Computed values

1. clean Si(100)-p(2×2) buckled-dimer surface after addition of 1.7 F atoms per nm², recoil ejection of F from the surface, single recoil event of 6.785 eV, outermost F knocked outward at 0° to the surface normal, 1 F-Si bond to the substrate, 1.18 nm² supercell at 0 K: r2SCAN molecular dynamics atomic-sphere magnetic moment of the F at t = 6.78 fs 0.00 Bohr magnetons, atomic-sphere magnetic moment of the F at t = 14.93 fs 0.00 Bohr magnetons, atomic-sphere magnetic moment of the F at t = 23.28 fs 0.00 Bohr magnetons, atomic-sphere magnetic moment of the F at t = 35.69 fs 0.44 Bohr magnetons, atomic-sphere magnetic moment of the F at t = 50.7 fs 0.50 Bohr magnetons, atomic-sphere magnetic moment of the F at t = 67.66 fs 0.53 Bohr magnetons